Computed values

Crystal	Symmetry	Case	Method	Remark	Theoretical band gap [eV]
wurtzite manganese sulfide	-	pressurized to 2 GPa	mBEEF	not the ground state	0.94
Nb$_4$Ir$_4$Ga$_2$BiSb	No. 82	+4.5% shear, axes [110] and [001]	r2SCAN+SOC	-	0.61